{"formula": "C2 Li1 Mo1", "sg": "No. 166", "xc": "r2SCAN", "crystal density [g/cm3]": 4.991, "mean NN distance [Å]": 2.151, "cell parameter a [Å]": 3.090, "lattice constant c [Å]": 15.32, "average nearest-neighbor distance at the 6-coordinate C site [Å]": 2.198}
{"formula": "ordered CdSe₀.₅Te₀.₅", "sg": "No. 115", "xc": "PBE", "crystal density [g/cm3]": 5.436, "mean NN distance [Å]": 2.747, "cell parameter a [Å]": 4.540, "lattice constant c [Å]": 6.394, "closest interatomic contact involving cadmium [Å]": 2.716}
{"formula": "ordered Ge₀.₈Sn₀.₂", "sg": "No. 12", "xc": "PBE", "crystal density [g/cm3]": 5.178, "mean NN distance [Å]": 2.528, "cell parameter a [Å]": 21.81, "cell length b [Å]": 4.200, "lattice constant c [Å]": 5.954, "lattice angle β of the conventional cell [degrees]": 105.7}
{"formula": "Cl6 K1 Li1 Mo1", "sg": "No. 216", "xc": "PBEsol", "crystal density [g/cm3]": 2.683, "mean NN distance [Å]": 2.587, "cell parameter a [Å]": 9.576, "average nearest-neighbor distance at the 6-coordinate Mo site [Å]": 2.358}